Simulation summary

| formula | symmetry | case | method | remark | ¹³⁹La isotropic hyperfine coupling constant [MHz] | b(¹³⁹La) (A∥ = a<sub>iso</sub> + 2b) [MHz] |
|---|---|---|---|---|---|---|
| hexagonal La2O3 | P-3m1 | Ge on La's site next to a vacancy of O, charge 0, spin 1/2, on the O site with 4 La at a mean 2.39 Å, about Cs symmetry, nucleus: La with 6 O at 2.32 to 2.84 Å, 3.91 Å from the atom with the most spin | DD-PBE0 on HSE06 geometries | this charge is never the stable one; the isotropic part lacks core polarization | 140 | 8.05 |